r²SCAN0 gives Mg2Al3GaO8 (R-3m) an average volume per atom of 9.5 Å3/atom.

r²SCAN+SOC gives WTa₂Ge₂ (P4/mbm) (+1.5% biaxial strain parallel to (001)) a computed Eg of 0.00 eV.

SOGGA11 predicts that HfTeHI (R3m) (+4.5% shear deformation between [11̄00] and [0001]) has a harmonic mean of the directional hole effective masses of 0.606 m₀.

MS2 predicts that Nb₂SC MAX phase has a ΔEf of -0.89 eV atom⁻¹.

OFR2 predicts that MnAgSi (P4/nmm) (remark: doubtful: it includes the strain energy of another functional's geometry) has a ΔEf of -0.01 eV atom⁻¹.

GGA-PBEsol gives CrB-type vanadium monoboride (ε = -4.5% along [010], all other strain components zero) a DOS within ~0.2 eV of EF of 0.279 states/eV per atom, an average band velocity magnitude at EF of 3.879 10⁵ m/s, a strain energy of 43.10 meV per atom and a uniaxial stress σ (positive in tension) of -36.36 GPa.

GGA-PBEsol gives Al₄Pt₂WTi (Pmm2) (-3% biaxial strain parallel to (001)) a DOS within ~0.2 eV of EF of 0.522 states/eV per atom, a strain energy of 26.91 meV per atom and a mean biaxial stress (tension positive) of -10.03 GPa.

PBEsol+DMFT gives VMo₃S₈ (P6̄m2) a largest paramagnetic-state d-shell local moment at long times of 0.470 μB, a largest instantaneous d-shell magnetic moment of 1.812 μB and a quasiparticle mass enhancement 1/Z of 1.433.

SevenNet-0 (machine-learned potential) gives silicon monophosphide (C2/m) (remark: doubtful: it includes the strain energy of another functional's geometry) a ΔE relative to Cmc21 of 0.810 meV per atom.

GGA-PBEsol predicts that scandium orthoniobate (Cmmm) (-1.6% uniaxial strain parallel to [100]) has a maximum first-shell O–neighbour separation r_max of 2.139 angstrom and a ⟨ε⊥⟩ of 0.252 %.

GGA-PBEsol gives MgSn₃S₄ (Pm3̄m) a theoretical density of 4.716 g/cm^3, a mean nearest-neighbor separation of 2.819 angstrom, a unit cell dimension a of 5.637 angstrom and an average distance from the Mg site to its 6 nearest neighbors of 2.819 angstrom.

MACE-MPA-0+D3(BJ) (machine-learned potential) predicts that BiK₂SbO₄ (C2) (remark: without LO-TO splitting) has a maximum zone-center phonon frequency (no LO-TO splitting) of 566 cm⁻¹.

r²SCAN+D3(BJ)-ATM predicts that C₄O₂Se₄ (P2₁/c) (at 3 GPa) has an average volume per atom of 16.3 Å3/atom.

SevenNet-l3i5 (machine-learned potential) predicts that SnIrBaO₆ (P312) (remark: without LO-TO splitting) has a maximum zone-center phonon frequency (no LO-TO splitting) of 644 cm⁻¹.

r²SCAN predicts that Bi₂Na₆SC₄O₁₆ (Fd3̄) has an average volume per atom of 12.8 Å3/atom.

rVV10 gives Zr₂Ta₃CN₄ (P3m1) (in the unit cell of Ta₃Nb₂CN₄) a DOS within ~0.2 eV of EF of 0.512 states/eV per atom.

r²SCAN predicts that NiRh₂Cs₂S₄ (Cmme) (-2.4% biaxial strain parallel to (001)) has an average volume per atom of 24.5 Å3/atom.

r²SCAN+rVV10 predicts that Ni₆Fe₅Si (C2/m) has a DOS within ~0.4 eV of EF of 0.591 states/eV per atom, an electron spin polarization in an energy window around EF of -48.29 % and a largest atomic spin magnetic moment of 2.999 μB.

GGA-PBEsol gives ZnRh₃ (Imm2) (+0.75% biaxial strain parallel to (100)) an average volume per atom of 13.6 Å3/atom.

r²SCAN predicts that Mn3Al5 (Cmmm) has a DOS within ~0.4 eV of EF of 0.370 states/eV per atom and a largest atomic spin magnetic moment of 2.998 μB.

SevenNet-0 (machine-learned potential) predicts that Na₆Cs₃SbAs₂O₁₂ (I222) has a VRH shear modulus G of 17.82 GPa, a Hill Young's modulus EH of 46.12 GPa, a VRH Poisson's ratio of 0.294, a polycrystalline longitudinal sound velocity of 3.992 km/s, an isotropic aggregate VS of 2.156 km/s and an elastic-constant Debye temperature TD of 273.1 K.

HSE gives AlCdCuSe₃ (Cm) a computed Eg of 1.38 eV.

MACE-MPA-0 (machine-learned potential) gives RbSeO₂F (P2₁/m) (-1.6% biaxial strain parallel to (001)) an average volume per atom of 22.1 Å3/atom.

SevenNet-0 (machine-learned potential) gives cubic Y2O3 (Ia-3) a ΔEf of -3.59 eV atom⁻¹. Experimentally, it has a formation enthalpy of -1905.3 kJ/mol, or -3.9494 eV/atom (298 K).